Task: estimate the r2SCAN+D3(BJ) result for Au4Ba3 in Immm, no. 71.
Answer: density of states within about 0.2 eV of the Fermi level 0.592 states/eV per atom

Task: estimate the DFT (r2SCAN) result for Ag substituting for Ni in Ru3NiAl4 in Pmmm (1 in 4).
Answer: lattice constant a 3.030 Å, lattice constant b 4.149 Å, lattice constant c 8.351 Å, mean distance from the doped site to its 14 nearest neighbours 2.778 Å and change in volume per atom 1.575 %

Q: What does DFT-PBEsol give for a copper-for-tin substitution (CuSn) in SnS2 in Fd-3m, no. 227 (6.25% Cu-doped)?
A: The net spin moment of the cell is 1 μB and the largest spin moment on one atom is 0.246 μB.

Task: estimate the HISS+SOC result for the (1 1 0) surface plane of MgSrBaAs2 in Cmc21, no. 36 (13.1 Å thick layer).
Answer: calculated smallest direct gap 1.497 eV

Q: What does DFT (LDA) give for the (10-10) surface plane of Al5V in P6322, no. 182 (12.6 Å thick layer)?
A: The density of states within about 0.2 eV of the Fermi level is 0.510 states/eV per atom, the spin polarisation near the Fermi level is -6.88 % and the largest spin moment on one atom is 2.638 μB.

Q: What does BEEF-vdW give for a (110) film of ZnIr4Fe (approx. thickness 8 Å, Mn instead of the outermost Fe)?
A: The magnetic moment is 0.4 μB per atom.

Q: What does PET-OMat-S (machine-learned potential) give for GeSnSiC3 in P1?
A: The shear modulus (Hill average) is 100.2 GPa, the Young's modulus (Hill average) is 244.4 GPa, the highest zone-centre vibration of the computed cell is 928.0 cm⁻¹, the Poisson's ratio (Hill average) is 0.220, the longitudinal speed of sound in a polycrystal is 7.205 km/s and the transverse speed of sound in a polycrystal is 4.316 km/s.

Q: What does DFT (r2SCAN) give for a neutral vacant antimony site (VSb) in GeSb2Te4 in R-3m, no. 166 (supercell size: 28 atoms)?
A: The density of states within about 0.4 eV of the Fermi level is 0.477 states/eV per atom.

Q: What does DFT (LDA) give for a cadmium-for-sodium substitution (CdNa) (6-fold site) in Sn3AuNa2 in P63/mmc, no. 194 (on 1 of 8 sublattice sites) (remark: doubtful: it includes the strain energy of another functional's geometry)?
A: The substitution energy is 1.1 eV.

Task: estimate the DFT (LDA) result for a (100) film of PdPb2 (about 14 Å thick, with Ge for the outermost Pb) (remark: doubtful).
Answer: density of states within about 0.2 eV of the Fermi level 0.631 states/eV per atom

Q: What does DFT-PBEsol give for a neutral C vacancy in Ti2C in Fd-3m (24-atom cell)?
A: The density of states within about 0.4 eV of the Fermi level is 0.727 states/eV per atom.

Task: estimate the DFT-PBEsol result for the (1 1 0) surface plane of Ag2GeTe3 in Cmc21, no. 36 (6.6 Å thick layer).
Answer: ionization energy 5.1 eV